We ran PBEsol on orthorhombic Mo1 Si4 W1 (#67) (biaxially strained by -1% in the (010) plane) and found that its DOS within ~0.4 eV of E_F is 0.122 states/eV per atom, its strain energy is 4.403 meV per atom and its mean biaxial stress (tension positive) is -5.302 GPa.

When monoclinic Hf1 N6 Ti5 (#12) (+1.6% (010) biaxial strain, out-of-plane dimension fixed) is calculated with LDA, the DOS within ~0.4 eV of E_F is 0.414 states/eV per atom, the strain energy is 10.52 meV per atom and the mean biaxial stress (tension positive) is 10.96 GPa.

We ran r²SCAN on orthorhombic Hf3 N7 Zr4 (#71) and found that its DOS within ~0.4 eV of E_F is 0.302 states/eV per atom.

When Zr3TiPt4Si4 (Pm) (+1% biaxial strain in the (001) plane) is calculated with r²SCAN (remark: doubtful: the average over energy may be far from the value at the Fermi level itself, and can even change the other way), the DOS within ~0.4 eV of E_F is 0.299 states/eV per atom.

We ran LDA on HfTi2VO8 (P2) (+2% uniaxial strain along [010]) (remark: doubtful) and found that its DOS within ~0.4 eV of E_F is 0.278 states/eV per atom and its spin polarization near E_F is 79.52 %.

When trigonal Al2 C4 Nb3 Ti3 (#164) (biaxially strained by -1.5% in the (10-10) plane) is calculated with RPBE, the DOS within ~0.4 eV of E_F is 0.315 states/eV per atom.

We ran LDA on 1T'-MoTe2 (biaxially strained by -2.4% in the (001) plane) and found that its DOS within ~0.4 eV of E_F is 0.359 states/eV per atom, its strain energy is 10.74 meV per atom and its mean biaxial stress (tension positive) is -3.195 GPa.

When hexagonal Al3 Nd1 Ni1 Pd1 (#194) (biaxially strained by -0.5% in the (0001) plane) is calculated with PBEsol (remark: doubtful), the DOS within ~0.4 eV of E_F is 1.411 states/eV per atom, the spin polarization near E_F is 59.16 % and the strain energy is -0.184 meV per atom.

We ran PBEsol on tetragonal Fe3 Mn1 Si4 Y4 (#115) (at the lattice parameters of La4MnFe3Si4) and found that its DOS within ~0.4 eV of E_F is 0.961 states/eV per atom, its spin polarization near E_F is -17.98 % and its highest spin moment of any atom is 2.160 Bohr magnetons.

We ran optB88-vdW on rhombohedral C2 Ge5 Si5 Sn2 (#160) (+2% strain applied along the [0001] axis) and found that its DOS within ~0.4 eV of E_F is 0.112 states/eV per atom.

We ran PBEsol on SnZnTe2 (I4/mcm) and found that its DOS within ~0.4 eV of E_F is 0.466 states/eV per atom.

We ran r²SCAN on TiMoN2 (C2/m) and found that its DOS within ~0.4 eV of E_F is 0.363 states/eV per atom.

We ran PBE on monoclinic Ni1 Pd4 Pt3 Si8 (#6) (under 9 GPa) and found that its DOS within ~0.4 eV of E_F is 0.247 states/eV per atom.

We ran BLYP on tetragonal Co1 Ni2 Ru1 Si8 (#123) and found that its DOS within ~0.4 eV of E_F is 0.322 states/eV per atom.

We ran PBE+D3(BJ) on hexagonal Mo3 S8 Ta1 (#187) (biaxially strained by -1.5% in the (0001) plane) and found that its DOS within ~0.4 eV of E_F is 0.174 states/eV per atom, its strain energy is 7.397 meV per atom and its mean biaxial stress (tension positive) is -4.457 GPa.

When trigonal Hg1 Ni2 Sn1 (#164) is calculated with PBEsol, the DOS within ~0.4 eV of E_F is 0.631 states/eV per atom and the E − E(P-6m2 ordering) is 18.67 meV per atom.

When monoclinic C2 Nb1 Si1 (#6) is calculated with PBE, the DOS within ~0.4 eV of E_F is 0.395 states/eV per atom.

We ran PBEsol on trigonal Ga6 N1 P3 Sb2 (#156) (at the lattice parameters of In6NP3Sb2) and found that its DOS within ~0.4 eV of E_F is 0.145 states/eV per atom.

When tetragonal Cl1 In4 La3 (#140) (biaxially strained by -1.5% in the (100) plane) is calculated with PBEsol, the DOS within ~0.4 eV of E_F is 0.435 states/eV per atom, the strain energy is 5.460 meV per atom and the mean biaxial stress (tension positive) is -2.162 GPa.

When beta-Ag2Te (biaxially strained by +1.6% in the (010) plane) is calculated with PBEsol (remark: doubtful), the DOS within ~0.4 eV of E_F is 0.097 states/eV per atom.

When orthorhombic Mo3 Nb1 Se8 (#25) (+3% strain applied along the [001] axis) is calculated with PW91 (remark: doubtful), the DOS within ~0.4 eV of E_F is 0.268 states/eV per atom.

When tetragonal Al4 Cu15 (#123) (biaxially strained by +4.5% in the (001) plane) is calculated with LDA, the DOS within ~0.4 eV of E_F is 0.302 states/eV per atom and the mean biaxial stress (tension positive) is 2.124 GPa.

When orthorhombic Al3 Rh1 Ru2 (#47) is calculated with PBE (remark: doubtful), the DOS within ~0.4 eV of E_F is 0.544 states/eV per atom.

When MnFe2Pd4Pt5 (Pmm2) (on the lattice of MnFe2Pd4Ni5) is calculated with LDA, the DOS within ~0.4 eV of E_F is 0.944 states/eV per atom, the spin polarization near E_F is -18.33 % and the highest spin moment of any atom is 3.546 Bohr magnetons.